Task: estimate the r2SCAN+rVV10 result for the ligand transfer F* + Si(CH3)4 → CH3* + SiF(CH3)3, which hands CH3 to a top Zr atom (originally bonded to 6 F) on beta-ZrF₄ (100) (simulation cell with a 1.54 nm² cross-section parallel to the surface).
Answer: r(C-Zr) at the TS, bond formed 2.32 Å, r(Si-F) at the TS, bond formed 2.05 Å, Si-C separation at the saddle point (bond broken in the reaction) 2.54 Å, F-Zr separation at the saddle point (bond broken in the reaction) 2.00 Å and lower bound for the TS imaginary mode (magnitude) 212 cm^-1